Q: What does GGA-PBEsol give for perovskite-phase KNbO3 (epitaxial (110) film, 0% in-plane biaxial strain, R3m symmetry) (remark: not checked against measurements; one mode may be slightly unstable)?
A: The wavenumber of the lowest-lying optic mode at the Brillouin-zone centre (20-atom cell, no LO–TO splitting) is 110 cm-1 and the highest Γ-point optical phonon frequency (20-atom cell, without LO-TO splitting) is 887 cm-1.

Q: What does r²SCAN+rVV10 give for the reaction H(surface) + HCl(g) → Cl(surface) + H2(g) on H-terminated Ge(111) (one H per top Ge atom) with 4.8 H per nm² replaced by Cl (1.25 nm² surface cell) (remark: this method missed its lab check on metals)?
A: The integral reaction energy at this coverage, averaged from zero coverage is -0.68 eV and the mean energy of reaction for raising the coverage from 2.4 per nm² to this value is -0.62 eV.

Task: estimate the r2SCAN meta-GGA result for an In atom (bonded to 6 O; 3.73 Å from the defect) at an O vacancy (charge +2; the missing O was bonded to 3 In; nearest metals In at 2.1 Å, In at 2.3 Å, In at 2.4 Å, In at 3.0 Å and In at 3.2 Å) in amorphous In-Ga-Zn oxide (In:Ga:Zn = 5:1:6) (remark: such values missed their lab check, which had only other elements; a learned potential made the glass).
Answer: nuclear quadrupole interaction constant C_Q(¹¹⁵In) -316 MHz and EFG tensor asymmetry 0.31

Q: What does DD-PBE0 on HSE06 geometries give for Li on Al's site next to S on N's site in wurtzite AlN (space group P63mc) (charge +2, spin 3/2, about C3v symmetry, nucleus: Al with 4 N at 1.85 to 1.94 Å and 1 Li at 2.58 Å, 1.94 Å from the atom with the most spin, mean of 3 alike) (remark: the ground state is unsure; the isotropic part lacks core polarization)?
A: The ²⁷Al isotropic hyperfine coupling constant is -7.59 MHz and the ²⁷Al anisotropic hyperfine constant b (A∥ = a + 2b) is 0.87 MHz.

Q: What does r2SCAN meta-GGA give for a Re-for-Ni substitution in Ni2Si (dinickel silicide) (space group Pnma, orthorhombic) (lowest-energy inequivalent site, rich limits bounded by the elemental phases or spontaneous vacancy formation, competing compounds not considered) (remark: not checked against measurements)?
A: The heat of solution of bulk rhenium at the Ni-rich limit is 1.01 eV and the heat of solution of bulk rhenium at the Si-rich limit is 0.22 eV.

Task: estimate the r²SCAN+rVV10//rev-vdW-DF2 result for HgI2 (solid) (8-formula-unit primitive cell of the layered P42/nmc crystal) (remark: the same calculation in rev-vdW-DF2 missed its lab check on differences between like compounds; melting and decomposition are ignored).
Answer: log10(p_vap/Pa) at 25 °C -2.1, log10(p_vap/Pa) at 100 °C 0.9, log10(p_vap/Pa) at 150 °C 2.3, log10(p_vap/Pa) at 200 °C 3.4 and T_sub at a vapor pressure of 1 Torr 416 K

Q: What does LAK on r²SCAN geometries give for a Zn atom (bonded to 5 O; to 4 O without the defect; 2.67 Å from the defect) at interstitial H (charge -1; as a hydroxyl; nearest metals Ga at 2.3 Å, Ga at 2.5 Å, Ga at 2.6 Å, Zn at 2.7 Å and Ga at 2.9 Å) in amorphous Ga-Zn-O with Ga:Zn = 5:1 (remark: such values missed their lab check; a learned potential made the glass; metals trap two of the electrons)?
A: The electric quadrupole interaction constant C_Q(⁶⁷Zn) is 21.7 MHz.

Task: estimate the r²SCAN ΔSCF on r²SCAN+rVV10 geometries result for a C atom (in C2H5; bonded to 3 H and C; one of 2 alike) of the adsorbed product of the step ZnEt* → Zn* + Et* (earlier: ZnEt2 dissociates at its bond to Et) on bare TiN(100) (coverage 0.86 per nm²) (remark: its lab check passed, but had no case like this; the product may have lower forms).
Answer: C 1s core-level binding energy relative to E_F (calibrated against one experimental peak) 285.06 eV